We ran PET-MAD-S 1.6 (machine-learned potential) on hexagonal ZnS (input structure: wurtzite (B4)) and found that its energy relative to zinc blende is 3.08 meV per atom.
We ran PET-OMat-S (machine-learned potential) on wurtzite BP and found that its energy relative to zinc blende is 13.23 meV per atom.
When wurtzite CdTe [P6_3mc] is calculated with PBEsol+D3(BJ), the energy relative to zinc blende is 5.07 meV per atom.
We ran MEAM (force field) on 6H-SiC (initial symmetry P63mc) and found that its energy relative to zinc blende is 4.27 meV per atom.